formula & functional & remark & result \\
\hline
a (11-23) grain boundary in Ru, second form, with S in hole 1 & DFT-r2SCAN & - & segregation energy normalised per defect -2.96 eV; excess volume ΔV/A 0.594 Å; GB resistance-area product (RA) 0.757 fΩ m² \\
substitutional As on Si site 4 of plane 4, with 4 Si nearest neighbors, in sample 14 of an amorphous Ti$_{0.50}$Si$_{0.50}$ contact to Si & DFT-r2SCAN & - & volume change on adding the dopant 3.57 Å³; energy retained once the dopant has been removed 0.00033 eV; size of the volume change retained after the dopant is taken out 0.082 Å³ \\
P for Si in the film (site 1, with 2 Ti and 2 Si as neighbours) at a contact of amorphous Ti0.50Si0.50 on Si, wide sample 9 & HSE06 + spin-orbit coupling & - & segregation energy relative to the bulk -1.02 eV; Φ$_{Bn}$ shift -0.046 eV \\
Si migration along Si³⁺–O–Si⁴⁺ at the Si(110)/SiO$_2$ interface under -0.1% strain (model A, crossing 1, Si–O–Si angle 125°) & DFT-HSE06 & - & formation energy (reference: atom in c-Si) 3.39 eV; reaction energy ΔE for the diffusion step 0.08 eV; migration barrier 0.11 eV \\
Σ5(310) GB of Cu with the loose-site Cu atom replaced by O & r2SCAN (VASP, on a learned potential's structure, cutoff ev: 450, mesh ang: 32) & - & segregation energy normalised per defect -0.67 eV \\
O$_2$ on pristine Pt(111) & BEEF-vdW (VASP, free layers: 2, k points: 12, layers: 6) & - & energy barrier for O$_2$ dissociation 0.00 eV; dissociative ΔE$_{ads}$ of O$_2$ -1.75 eV; work function before O$_2$ adsorption 5.86 eV \\
P in a void of the film (site 2, with 1 Ni and 6 Si as neighbours) at a contact of amorphous Ni0.50Si0.50 on Si, sample 3 & r2SCAN (VASP, relaxed) & - & segregation energy relative to the bulk -0.24 eV; Φ$_{Bn}$ shift -0.244 eV; volume change on adding the dopant 11.4 Å³ \\
migration of boron along the 117° Si(IV)-O-Si(IV) bridge (no. 1) in model G of amorphous SiO$_2$ & HSE06 (CP2K, on relaxed structures, arrangements: 3, mesh: 1, test path: True) & - & migration barrier 1.48 eV \\
substitutional In on Si site 1 of plane 2, with 4 Si nearest neighbors, in sample 2 of an amorphous Ti$_{0.33}$Si$_{0.67}$ contact to Si & DFT-r2SCAN & - & volume change on adding the dopant 9.03 Å³; energy retained once the dopant has been removed 0.00024 eV; size of the volume change retained after the dopant is taken out 0.40 Å³ \\
Al migration along O-Ge-O with Ge substituting for Si⁴⁺ in amorphous SiO$_2$ (model A, charge state +1, around site 76, Si-O-Si angles 137° and 158°) & DFT-HSE06 & - & formation energy (references: atom in bulk crystalline Si, host with the same charge) -4.23 eV; reaction energy ΔE for the diffusion step 0.330 eV; migration barrier 1.47 eV \\
O/Cu(111) (ε = +3%) & the mean of r2SCAN and BEEF-vdW & - & O adsorption energy at 1/4 ML coverage -1.69 eV; ΔE$_{ads}$(O, 1/4 → 1/2 ML) -0.48 eV; differential O adsorption energy from 1/2 to 1 ML 0.92 eV; work-function change Δφ at 1/4 monolayer 1 eV; out-of-plane O vibration frequency at 1/4 monolayer 428 cm-1; energy change on swapping the surface and subsurface layers under oxygen 0.00 eV atom⁻¹ \\
Ge diffusion step at the Si(110)-SiO$_2$ interface (model D, entry 15, path Si1+ → Si1+ → O, Si-Si = 2.33 Å, Si-O-Si = 128 deg) & DFT-HSE06 & the structure didn't stay intact & reaction energy ΔE for the diffusion step 0.870 eV \\
second variant of the Σ13(320) molybdenum grain boundary with carbon occupying interstitial position 2 & r2SCAN (our DFT code, on a learned potential's structure, mesh ang: 32) & - & segregation energy normalised per defect -2.54 eV \\
Ga for Si in plane 2 (site 2, with 1 Ti, 2 Ge and 2 Si as neighbours) at a contact of amorphous Ti0.50(Si,Ge)0.50 on Si0.5Ge0.5, sample 2 & HSE06 (VASP, unrelaxed) & - & segregation energy relative to the bulk -0.99 eV; Φ$_{Bn}$ shift 0.323 eV \\
O adsorbed on monolayer Al on Os/Ir(111) under +1% strain & PET-MAD (a learned potential) & - & O adsorption energy at 1/4 ML coverage -5.40 eV; ΔE$_{ads}$(O, 1/4 → 1/2 ML) -5.48 eV; differential O adsorption energy from 1/2 to 1 ML -6.19 eV; out-of-plane O vibration frequency at 1/4 monolayer 475 cm-1 \\
W Σ3(112) with substitutional Si at the compressed GB site & DFT-r2SCAN & - & segregation energy normalised per defect -0.39 eV; grain boundary energy (GBE) 0.33 J m⁻²; excess volume ΔV/A 1.15 Å; GB resistance-area product (RA) 2.044 fΩ m² \\